Simulation summary

rutile TiO2 with 2 Ti replaced by Sc and 1 oxygen vacancy in a supercell of 8 formula units, lowest arrangement found, (101) film clamped to the lattice of MoO2, space group P1, the ideal rutile cell's axes, single domain at 0 K and fixed strain; LDA (remark: the same calculation in r2SCAN+rVV10 missed its lab check; undoped rutile TiO2 comes out much too soft); smallest principal value of the zero-frequency dielectric tensor: 18.0; second-largest eigenvalue of the total (electronic + ionic) dielectric tensor: 38.0; largest principal component of the total (electronic + ionic) static dielectric tensor: 70.4
the reaction CH3CH* → CH3C* + H* on Si-terminated tetragonal MoSi2(112); r2SCAN+rVV10//rev-vdW-DF2 (remark: the same calculation in rev-vdW-DF2 missed its lab check); activation barrier relative to the adsorbed reactant: 0.86 eV
diffusion of the pair of substitutional Ge and a vacancy on Si sites along the Σ7 (321)[-111] symmetric tilt grain boundary in diamond-cubic Si, charge 0; HSE06 (remark: not checked against measurements); activation energy for migration along [-111]: 2.96 eV; activation energy for migration along [1-45]: 2.96 eV; lowest-direction migration energy relative to bulk: 2.35 eV; migration barrier in the easiest direction minus the bulk's, plus the segregation energy: -0.89 eV
bare (111)-oriented copper surface, O atom (in ClMoO2; bonded to Mo, and to Cu of the surface; one of 2 alike) of the adsorbed product of the step MoO2Cl2 → MoO2Cl* + Cl*, coverage 1.14 per nm²; r2SCAN on r2SCAN+rVV10 geometries (remark: the product may have lower forms); atoms-in-molecules (AIM) charge on O in the ground state: -0.88 e; QTAIM charge of O in the presence of the core hole, including the hole's charge: -0.65 e; core-hole-induced increase in the adsorbate's Bader electron count (overestimates CT): 0.89
gas-phase dissociation TeMe(SiH3)⁻ (in loosely held pieces) → TeMe⁻ + SiH3; ωB97M-V//ωB97X-D3(BJ) (remark: not checked against measurements); ΔE_diss(0 K): 1.18 eV
baddeleyite-type HfO2, Ar interstitial, in the lowest form on its migration path; HSE06 (remark: not checked against measurements); defect relaxation volume for q = 0: 11.7 Å^3
the reaction Sc(N(CH3)2)3* + H* → Sc(N(CH3)2)2* + HN(CH3)2* on Al/Sc-terminated Al3Sc(111); r2SCAN+rVV10//rev-vdW-DF2 (remark: the same calculation in rev-vdW-DF2 missed its lab check; the saddle is only one stage's, and another may be higher; DFT didn't follow the whole path); activation barrier with respect to the separately adsorbed reactants: 1.06 eV
F-loss channel forming MoHF⁻ in DEA to gaseous MoHF2; ωB97M-V//ωB97X-D3(BJ) (remark: not checked against measurements); thermochemical threshold at 0 K: 4.16 eV
a-SiO2 with OSi(CH3)3 and OH surface densities of 2.1 and 2.1 nm⁻², band of the rock of CH3 bonded to Si (mixed with the bend of OH bonded to Si; antisymmetric Si-C stretch of CH3 bonded to Si; the highest in wavenumber of 3 such; 11 modes per cell), 1.5 nm² cell; r2SCAN+rVV10 (remark: such values missed their lab check in r2SCAN+rVV10; one small patch, and a learned potential made the glass); intensity-weighted average harmonic wavenumber: 867 1/cm; harmonic frequency ω of the deuterated analog (D for H): 747 1/cm
amorphous In-Ga-Zn oxide (In:Ga:Zn = 3:1:2), O atom (bonded to 3 In and 1 Ga; 3.26 Å from the defect) at an O vacancy (charge +2; the missing O was bonded to 1 In, 1 Ga and 2 Zn; nearest metals Zn at 2.3 Å, In at 2.7 Å, Zn at 2.7 Å, Ga at 2.9 Å and Ga at 3.3 Å); r²SCAN (remark: not checked against measurements; a learned potential made the glass; without the cell's charged background, about 0.2 eV higher per unit of positive charge; with the core hole its sign may differ); initial-state contribution to the O 1s binding energy shift from the average over O atoms in the defect-free film: 0.21 eV; ΔEB(O 1s, initial state) with respect to the same site in the defect-free cell: -0.12 eV
amorphous InGaZnO4, metal atom (of those within 4 Å) whose 1s level changes most at an O vacancy (charge +2); HSE06 on r2SCAN geometries (remark: such values missed their lab check; a learned potential made the glass; some sites include a lasting rearrangement of the glass); absolute ⁷¹Ga C_Q (mean of 11 sites where that metal is Ga): 32.8 MHz; absolute ⁷¹Ga C_Q (lowest of 11 sites where that metal is Ga): 10.8 MHz; largest absolute ⁷¹Ga NQCC (C_Q) across 11 sites where that atom is Ga: 68.7 MHz; ⁷¹Ga NMR C_Q magnitude spread (1σ, 11 sites where that atom is Ga): 22.0 MHz
amorphous Al2O3 between TiN(001) electrodes with 5.2 more O per nm², Ti atom (bonded to 1 H at 1.98 Å and 5 N at 2.02 to 2.17 Å; bonded to the added H; in the electrode's outer plane) at H on O's site (1.8 Å into the amorphous Al2O3 from the electrode's outer plane) in a stack; r2SCAN ΔSCF (remark: atoms' shifts narrowly missed their lab check; one small model of the interface; the stack has a lower, rebuilt form); Fermi-level-referenced Ti 2p3/2 binding energy (calibrated with one measured line): 455.44 eV; Ti 2p core-electron binding energy (CEBE) minus its mean inside the electrode without the defect: 0.40 eV
isolated system of one neutral scandium atom and one neutral thallium atom, lowest electronic state found, relative to the separate atoms; scalar-relativistic MP2 (remark: not checked against measurements; lacks spin-orbit coupling, which matters here; less sure, as one determinant describes the pair poorly); interatomic potential at 2 Å: 3.737 eV
gas-phase dissociation WO(OMe) → WO + OCH3; ωB97M-V//ωB97X-D3(BJ) (remark: not checked against measurements; a ground state's spin is unsure); bond dissociation energy at 0 K: 4.28 eV
7.9 F atoms/nm² at the interface between CsCl-type IrAl(110) and CsCl-type IrAl(110), listed from the bottom up, close-packed rows parallel; r2SCAN + Landauer transport (remark: this method missed its lab check on sharp joins of pure metals; an idealized interface; a lower structure may exist); RA product: 11.6 fΩ m²; average electron reflection coefficient: 78.1 %; specific Landauer conductance (per unit area): 0.06742 ×10¹⁵ S/m²
decomposition of adsorbed CH3C(C)(CH2)NH2 to adsorbed CH3C(CH2)NH2 and adsorbed atomic carbon over the Mo/N-terminated (001) surface of β-Mo2N; r2SCAN+rVV10//rev-vdW-DF2 (remark: the same calculation in rev-vdW-DF2 missed its lab check); activation barrier relative to the adsorbed reactant: 0.81 eV
3C-SiC, Mn dopant on a Si site, charge +1, 2 unpaired electrons, no free-carrier scattering, 1e20 defects/cm³; PBEsol (partly with r2SCAN force constants) + T-matrix and Boltzmann transport (remark: the same calculation in r2SCAN missed its lab check on dopants that give free carriers; the defect's scattering is probably a little low; leaves out scattering by the defect's spin or reorientation; from a small supercell, whose images affect the defect strongly); average phonon-defect relaxation rate 1/τ at 2 THz, force-constant change only: 0.081 ns⁻¹; average phonon-defect relaxation rate 1/τ at 3 THz, force-constant change only: 0.43 ns⁻¹; average phonon-defect relaxation rate 1/τ at 4 THz, force-constant change only: 1.4 ns⁻¹; average phonon-defect relaxation rate 1/τ at 6 THz, force-constant change only: 7.2 ns⁻¹; average phonon-defect relaxation rate 1/τ at 8 THz, force-constant change only: 42 ns⁻¹; average phonon-defect relaxation rate 1/τ at 12 THz, force-constant change only: 46 ns⁻¹
Al-substituting Co at the [001] symmetric tilt Σ5 (310) grain boundary in CsCl-type NiAl, substituting for Al 1.3 Å from the boundary plane, one solute atom per 0.78 nm²; r²SCAN (remark: not checked against measurements); segregation energy E_seg (zero: solute substituting in bulk NiAl, negative: bound): -0.36 eV
clean TiN(100), reaction [C4H7O]* + MoO2Cl2 → Cl* + [C4H7O]MoO2Cl* at a full inhibitor layer of butanal (bound by butanal → C4H7O* + ½ H2; 5.6 per nm²), 1.78 nm² cell, gas at 10 Pa; transition-state theory on rev-vdW-DF2//r2SCAN+rVV10 (remark: not checked against measurements; from a constrained structure, not a true saddle; its electronic state is in doubt; the product can fall back, so it assumes a further step that takes 1 s; the top may be a constrained point on the way into the layer; with estimated vibrations); log₁₀ of the net reaction rate per surface site (s⁻¹) at 250 °C, side reactions ignored: -8.4; log₁₀ of the net reaction rate per surface site (s⁻¹) at 400 °C, side reactions ignored: -7.2; log₁₀ of the net reaction rate per surface site (s⁻¹) at 550 °C, side reactions ignored: -8.3
the aqueous cleavage of the Si-N bond of Si(OH)3-N(SiH3)2 (a cluster model of silicon nitride) by acid hydrolysis with H3O⁺, 3 further explicit waters, etchant at 1 mol/L, associative path; ωB97M-V/SMD//B3LYP-D4 (remark: this method missed its lab check); electronic energy of the pre-reaction complex with respect to the separated reactants: -40.3 kJ/mol; Eel(TS1, Si-O formation) − Eel(separated reactants): -10.2 kJ/mol; ΔE_elec of the intermediate (adduct) vs. separated reactants: -31.8 kJ/mol; E_elec(TS2, Si–N breaking and H transfer) − E_elec(separated reactants): -8.8 kJ/mol; Eel(product complex) − Eel(separated reactants): -67.3 kJ/mol
amorphous In-Ga oxide (In:Ga = 1:5), O atom (bonded to 2 In and 1 Ga; 2.74 Å from the defect) at an O vacancy holding one H (charge +1; as H on metal; the missing O was bonded to 3 Ga; nearest metals Ga at 1.8 Å, Ga at 1.8 Å, Ga at 2.2 Å, Ga at 3.5 Å and Ga at 3.9 Å); r²SCAN (remark: such values missed their lab check; a learned potential made the glass); ¹⁷O quadrupole coupling C_Q (eQV_zz/h): 5.75 MHz; asymmetry parameter η of the electric field gradient tensor: 0.48
β-Ga2O3, Li dopant on a Ga site complexed with a H interstitial, in its lowest form at each charge; HSE06 (remark: the supercell may bias an open shell's anisotropy; not checked against measurements); slope of the defect formation energy versus biaxial strain in the (001) plane (tensile positive) for charge state 0: -95 meV/%; strain derivative of the defect formation energy under uniaxial tension along [100], charge state 0: -64 meV/%
the Σ3 (112)[1-10] symmetric tilt grain boundary in rock-salt TaC; PBEsol (remark: not checked against measurements); separation energy: 5.02 J/m²
[MnF3(H2O)3] (solvent: water), octahedral, quintet; ωB97M-V/SMD//B3LYP-D4 with no outer waters; lowest Mn–F Wiberg bond index: 0.48; WBI_max(Mn–F): 0.49; smallest Mn–O(water) Wiberg bond index (WBI): 0.14; maximum Mn–OH₂ Wiberg bond index: 0.24
gas-phase reaction Sn(nBu)Cl3 → SnHCl3 + C4H8, C4H8: 1-butene; transition-state theory on ωB97M(2)//PBE0-D3(BJ) (remark: not checked against measurements); common logarithm of the unimolecular rate coefficient in the high-pressure limit (s⁻¹), 200 °C: -19.2; common logarithm of the unimolecular rate coefficient in the high-pressure limit (s⁻¹), 300 °C: -13.5; common logarithm of the unimolecular rate coefficient in the high-pressure limit (s⁻¹), 400 °C: -9.5
Ru (0001), bare, reaction Hf(NO3)4 → HfN4O12* (with its ring open) at a full inhibitor layer of acetylacetone (enol) (bound by Hacac → C5H7O2* + ½ H2; 2.5 per nm²), less one molecule per cell,, 1.57 nm² cell, gas at 10 Pa; transition-state theory on r2SCAN+rVV10 (remark: not checked against measurements; other bonds change too; with estimated vibrations); lg(k_rev/s⁻¹), T = 250 °C: -0.3; log10 of the fraction of impinging molecules that react at 250 °C: 0.0
cyclo-CH(O)CHCHCHCH_ads at the Mo(111) surface; optB88-vdW//rev-vdW-DF2 (remark: the same calculation in rev-vdW-DF2 missed its lab check); formation energy E_f with respect to gaseous H2O, CH4 and H2: 3.67 eV
Ge (Fd-3m) with Bi on 1.85% of the Ge sites (8.1×10²⁰ cm⁻³), periodic array of neutral dopants, at the undoped r2SCAN lattice, no spin-orbit coupling, conduction band edge taken at L; TASK on r2SCAN geometries (remark: the same calculation in HSE06 missed its lab check; the sampled k-points may miss some valleys); optical band gap widening (undoped host, same electron concentration, jellium background): 0.564 eV; optical effective mass for the same electron doping modelled by a uniform neutralising background instead of dopants: 0.170 m₀; unscreened ħω_p (undoped host, same electron count, jellium background): 2.56 eV
the gas-phase dissociative ionization e⁻ + RuF2Cl → RuFCl⁺ + F + 2 e⁻; B2GP-PLYP-D3(BJ)//ωB97X-D3(BJ) (remark: not checked against measurements); thermochemical threshold at 0 K: 13.39 eV
P21/c Hf0.5Zr0.5O2 co-doped with 6.25% Sc on the cation sublattice and 3.12% F on the anion sublattice, stress-free, one quasi-random Hf15Zr15Sc2O62F2 cell; r²SCAN (remark: not checked against measurements); smallest pseudocubic lattice constant: 5.139 Å; middle pseudocubic lattice parameter: 5.192 Å; longest pseudocubic lattice parameter: 5.316 Å
the gas-phase abstraction InF3 + CH3 → InF2 + CH3F; ωB97X-D3(BJ); activation entropy at 298 K and 1 bar relative to the separated reactants on the doublet surface: -100.9 J/(mol K); zero-point vibrational energy contribution to the enthalpy of activation from separated reactants along the doublet path: 9.4 kJ/mol
atomic Si adlayer on Co/Si-terminated CoSi2(110), 1.21 nm² cell; r2SCAN+rVV10//rev-vdW-DF2 (remark: not checked against measurements); mean energy of formation per adsorbate from SiH4(g) and H2(g) at 0.8 per nm²: -0.26 eV; mean energy of formation per adsorbate from SiH4(g) and H2(g) at 12.4 per nm²: -0.36 eV; mean energy of formation per adsorbate from SiH4(g) and H2(g) at 14.8 per nm²: -0.37 eV